compound  space group  case  method  remark  result
NiAu2Zn  P4/mmm  neutral Au-on-Ni antisite, 32-atom cell  HSE06 hybrid DFT  -  density of states N(E) averaged over approximately EF ± 0.4 eV 0.191 states/eV per atom
H2Hf2Pd  I4/mmm  neutral Pd vacancy (V_{Pd}), calculated in a cell of 25 atoms  r2SCAN meta-GGA  -  density of states N(E) averaged over approximately EF ± 0.4 eV 0.546 states/eV per atom
Fe5Ni2PdPt2  P4/mmm  (110) facet, 7.4 Å thick layer  EV93  -  density of states N(E) averaged over approximately EF ± 0.2 eV 0.919 states/eV per atom; near-EF spin polarization -59.79 %; largest atomic spin magnetic moment 3.150 μ_B
Ga5HfMn2  C2/m  -  r2SCAN+rVV10  -  density of states N(E) averaged over approximately EF ± 0.4 eV 0.343 states/eV per atom; near-EF spin polarization -14.62 %; largest atomic spin magnetic moment 3.272 μ_B
1T-platinum disulfide  -  vanadium-on-Pt substitution, 16.7% V doping  r2SCAN+D3(BJ)  doubtful  c 5.080 Å
Cu2In4Sr3  C2/m  -  DFT (PBEsol)  without LO-TO splitting  highest optical phonon frequency at Γ 152 1/cm
KNaCu2Te2  P-3m1  (11-20) surface, 6.6 Å film  DFT-LDA  -  electron affinity 3.1 eV
Ti2W3  -  (0001) surface slab, ~9 Å thick ({111} of the parent cubic lattice), outermost Ti replaced by Al  DFT (PBEsol)  -  workfunction 4.6 eV
Ca2Ge2Pt  C2/m  Sn-on-Ge substitution (Sn_{Ge}) (4-fold site), substituted fraction x = 1/12  r2SCAN+SOC  doubtful: it includes the strain energy of another functional's geometry  ΔE_sub 0.1 eV
Pb4SSe2Sn4Te5  C2/m  -  PET-OMAD-S (machine-learned potential)  doubtful: the cell and its end members may not have kept one structure  mixing energy relative to Pb2Sn2SeTe3 and Pb2Sn2SeS3 in the Cmmm structure 4.872 meV atom⁻¹
Cr2NRh  P-6m2  neutral Cr on the Rh site (Cr_{Rh}), 36-atom supercell, referenced to the pure elements  BEEF-vdW  doubtful: it includes the strain energy of another functional's geometry  defect formation energy 0.2 eV
Hf4ZrSe10  C2/m  -  r2SCAN+D3(BJ)  -  ΔEf -1.6 eV per atom
C4SiTa2Ti  P3m1  (11-20) facet, 8.2 Å thick layer  r2SCAN meta-GGA  -  surface formation energy 2.1 J/m2
Ta6AuSb  P-4m2  -  SevenNet-l3i5 (machine-learned potential)  -  single-crystal elastic constant C44 34.77 GPa; maximum zone-centre vibrational frequency of the computational cell 194.7 1/cm; νH 0.374; longitudinal wave speed cL in a polycrystal 4.047 km/s; transverse sound velocity vt of the polycrystalline aggregate 1.816 km/s; θD^el 230.9 K
AsGa7P6  Cm  neutral As on the P site (As_{P}) (site 6 of 6), 28-atom supercell, referenced to the pure elements  MS1  doubtful: it includes the strain energy of another functional's geometry  defect formation energy 0.2 eV
GePd5  C2/m  -  r2SCAN meta-GGA  -  calculated bandgap 0.0 eV